First-principles data

[HSE06-D3(BJ)//r2SCAN+rVV10] bare CoO(100) surface, reaction CoCl2* + NH3(g) → CoCl2(NH3)* at a top Co atom (originally bonded to 5 O), 1.42 nm² cell (remark: not checked against measurements): reaction energy of the ligand's uptake = -0.77 eV
[rev-vdW-DF2] (1,5-cyclooctadiene)(ethylcyclopentadienyl)iridium adsorbed on bare Ir(111), coverage 0.63 per nm², intact (remark: the same calculation in r2SCAN+rVV10 missed its lab check; partly dissociated, with a bond stretched by over 18%): adsorption energy (negative if bound) = -1.42 eV
[DFT-r2SCAN] α-Al2O3 (R-3c), La on Al's site next to a vacancy of O, charge +2: Bader charge of O (one atom 5.1 Å from the defect's centre) = -1.67 e
[binary-encounter-Bethe (BEB) theory on G0W0 levels//ωB97X-D3(BJ)] gaseous W(NtBu), name: (tert-butylimido)tungsten (remark: not checked against measurements): total electron-impact ionization cross section at 8 eV = 0.637 Å², total electron-impact ionization cross section at 10 eV = 1.95 Å², total electron-impact ionization cross section at 12 eV = 3.42 Å², total electron-impact ionization cross section at 15 eV = 6.00 Å², total electron-impact ionization cross section at 20 eV = 10.6 Å², total electron-impact ionization cross section at 30 eV = 16.5 Å²
[DFT-r2SCAN] N on Si's site near the interface of SiO2 on Si(001) (model 3), 3.9 Å into the Si from interface 1 (remark: one site in one model; the same calculation in HSE06 missed its lab check): transition level above valence band of Si (0/-1) = 0.45 eV
[HSE06 on r2SCAN geometries] non-crystalline In–Ga–Zn oxide with [In]:[Ga]:[Zn] = 1:3:2, Ga atom (bonded to 4 O; 3.25 Å from the defect) (the highest in coupling of 3 such) at interstitial H (charge -1; as a hydroxyl; nearest metals Ga at 2.4 Å, Zn at 2.4 Å, In at 2.7 Å, Ga at 3.0 Å and Ga at 3.0 Å) (remark: such values missed their lab check; a learned potential made the glass; metals trap two of the electrons, and in HSE06 such forms are almost never as stable as charge +1; the sign means little, as η is near 1): quadrupole coupling C_Q of ⁷¹Ga = 21.4 MHz
[harmonic transition-state theory on r2SCAN+rVV10//rev-vdW-DF2] reaction Rh(EtCp)(cod)* → Rh(cyclo[CCH2CH2CHCHCH2CH2CH])(EtCp)* + H* on Rh(211) precovered with 7.3 CO per nm², 1.78 nm² cell, cod: 1,5-cyclooctadiene (remark: the same calculation in rev-vdW-DF2 missed its lab check on clean surfaces' barriers; the slab's lower magnetic state isn't used; may be too fast, as any rise to the separated fragments isn't counted): log10 of the forward rate constant in s⁻¹ (200 °C) = 9.6, log10 of the forward rate constant in s⁻¹ (300 °C) = 10.3, log10 of the forward rate constant in s⁻¹ (400 °C) = 10.8, log10 of the reaction probability per collision from the gas (300 °C, if the layer doesn't block it) = 0.0
[DD-PBE0 on HSE06 geometries] alpha-GaN, In atom occupying a Ga lattice site adjacent to a F interstitial defect, charge 0, spin 1/2, about C1 symmetry, nucleus: Ga with 4 N at 1.93 to 1.99 Å and 1 F at 2.01 Å, 1.99 Å from the atom with the most spin (remark: this charge is never the stable one): quadrupole coupling eQVzz/h of ⁶⁹Ga = -16.8 MHz, net spin on the atom (in its Voronoi cell) = -0.007 electrons